Simulation summary

| formula | system | method | remark | result |
|---|---|---|---|---|
| bare ruthenium(0001) | reaction Ru(chd)(CO)3 → Ru(chd)(CO)2* + CO* (Ru(chd)(CO)3 = tricarbonyl(1,3-cyclohexadiene)ruthenium) at a full inhibitor layer of pyridine (bound by pyridine → pyridine*; 2.5 per nm²), supercell area 1.57 nm², p_gas = 10 Pa | transition-state theory on r2SCAN+rVV10 | not checked against measurements; from a constrained structure, not a true saddle; the inhibitors move aside, over an unknown barrier; the rate leaves out the wait in a deeper state, so may be far too fast; the top may be a constrained point on the way into the layer; with estimated vibrations | log10 of the site-normalised net rate (s⁻¹) at 150 °C, parallel reactions not considered -8.1; log10 of the site-normalised net rate (s⁻¹) at 250 °C, parallel reactions not considered -7.2; log10 of the site-normalised net rate (s⁻¹) at 350 °C, parallel reactions not considered -6.6 |
| bare tungsten(110) | reaction HfCl4 → HfCl3* + Cl* at a full inhibitor layer of diethyl disulfide (bound by Et2S2 → 2 C2H5S*; 2.7 per nm²), supercell area 1.48 nm², p_gas = 10 Pa | transition-state theory on r2SCAN+rVV10 | not checked against measurements; from a constrained structure, not a true saddle; the inhibitors move aside, over an unknown barrier; the product can fall back, so it assumes a further step that takes 1 s; the top may be a constrained point on the way into the layer; with estimated vibrations | log10 of the site-normalised net rate (s⁻¹) at 150 °C, parallel reactions not considered -7.4; log10 of the site-normalised net rate (s⁻¹) at 250 °C, parallel reactions not considered -8.7; log10 of the site-normalised net rate (s⁻¹) at 350 °C, parallel reactions not considered -9.5 |
| methyl-terminated amorphous SiO2 with residual OH (2.8 Si-CH3 and 1.4 OH per nm²), a model of SiOCH | reaction OH* + tBuCOOH → O2CtBu* + H2O (tBuCOOH = pivalic acid), supercell area 1.45 nm², p_gas = 10 Pa | transition-state theory on rev-vdW-DF2//r2SCAN+rVV10 | this method missed its lab check on sticking probabilities; one patch of a glass that a learned potential made; the slab may have a lower form | log10 of the site-normalised net rate (s⁻¹) at 150 °C, parallel reactions not considered -4.7; log10 of the site-normalised net rate (s⁻¹) at 250 °C, parallel reactions not considered -4.1; log10 of the site-normalised net rate (s⁻¹) at 350 °C, parallel reactions not considered -3.6; log10 of the site-normalised net rate (s⁻¹) at 450 °C, parallel reactions not considered -3.3 |
| amorphous Si3N4 with 4.3 NH2 and 4.3 NH per nm² | reaction [C2H3O2]* + HfCl4 → Cl* + [C2H3O2]HfCl3 at a full inhibitor layer of acetic acid (bound by AcOH + NH2* → C2H3O2* + NH3; 4.3 per nm²), less one molecule per cell,, 1.16 nm² cell, gas at 10 Pa | transition-state theory on optB88-vdW//r2SCAN+rVV10 | not checked against measurements; its edge-sharing tetrahedra may be unusually reactive; one patch of a glass that a learned potential made; the slab has a lower form; with estimated vibrations | log10 of the site-normalised net rate (s⁻¹) at 150 °C, parallel reactions not considered -14.9; log10 of the site-normalised net rate (s⁻¹) at 250 °C, parallel reactions not considered -9.6; log10 of the site-normalised net rate (s⁻¹) at 350 °C, parallel reactions not considered -5.9 |
| amorphous Al2O3 surface with an OH density of 7.2 nm⁻² | reaction MoOCl4 → MoOCl3* + Cl*, supercell area 1.11 nm², p_gas = 10 Pa | transition-state theory on rev-vdW-DF2//r2SCAN+rVV10 | this method missed its lab check on sticking probabilities; includes a surface proton's move; one patch of a glass that a learned potential made; the product can fall back, so it assumes a further step that takes 1 s; the saddle may be that of another motion; the slab has a lower form; with estimated vibrations | log10 of the site-normalised net rate (s⁻¹) at 150 °C, parallel reactions not considered -1.9; log10 of the site-normalised net rate (s⁻¹) at 250 °C, parallel reactions not considered -3.7; log10 of the site-normalised net rate (s⁻¹) at 350 °C, parallel reactions not considered -5.3; log10 of the site-normalised net rate (s⁻¹) at 450 °C, parallel reactions not considered -6.5 |
| bare copper(111) | reaction HfCl4 → HfCl3* + Cl* at a full inhibitor layer of butanethiol (bound by BuSH → C4H9S* + ½ H2; 6.1 per nm²), supercell area 1.48 nm², p_gas = 10 Pa | transition-state theory on optB88-vdW//r2SCAN+rVV10 | not checked against measurements; a higher saddle may lie on the way; a product has no bond to the surface, and might desorb; an inhibitor lifts off the surface, over an unknown barrier; includes a rearrangement of the surface; the inhibitors move aside, over an unknown barrier; with estimated vibrations | log10 of the site-normalised net rate (s⁻¹) at 150 °C, parallel reactions not considered -21.6; log10 of the site-normalised net rate (s⁻¹) at 250 °C, parallel reactions not considered -17.4; log10 of the site-normalised net rate (s⁻¹) at 350 °C, parallel reactions not considered -14.6 |
| TiN(111) + 1 ML O (next-layer N sites) + 1/3 ML H (on O) | reaction [C5H13O2Si]* + Ru(tmm)(CO)3 → [C5H13O2Si]Ru(tmm)(CO)2* + CO (Ru(tmm)(CO)3 = tricarbonyl(trimethylenemethane)ruthenium) at a full inhibitor layer of trimethoxy(propyl)silane (bound by Si(nPr)(OMe)3 + H* → SiC5H13O2* + CH4O; 1.8 per nm²), supercell area 1.62 nm², p_gas = 10 Pa | transition-state theory on rev-vdW-DF2//r2SCAN+rVV10 | not checked against measurements; with estimated vibrations | log10 of the site-normalised net rate (s⁻¹) at 150 °C, parallel reactions not considered -19.8; log10 of the site-normalised net rate (s⁻¹) at 250 °C, parallel reactions not considered -16.1; log10 of the site-normalised net rate (s⁻¹) at 350 °C, parallel reactions not considered -13.6 |
| pristine amorphous HfO2 | reaction HfCl4 → HfCl3* + Cl*, supercell area 1.19 nm², p_gas = 10 Pa | transition-state theory on optB88-vdW//r2SCAN+rVV10 | r2SCAN+rVV10 missed its lab check on sticking probabilities; an unconfirmed saddle; one patch of a glass that a learned potential made; other bonds change too; the adsorbed molecule has a nearly broken bond; the product can fall back, so it assumes a further step that takes 1 s; with estimated vibrations | log10 of the site-normalised net rate (s⁻¹) at 150 °C, parallel reactions not considered 3.0; log10 of the site-normalised net rate (s⁻¹) at 250 °C, parallel reactions not considered 2.5; log10 of the site-normalised net rate (s⁻¹) at 350 °C, parallel reactions not considered 2.1; log10 of the site-normalised net rate (s⁻¹) at 450 °C, parallel reactions not considered 1.8 |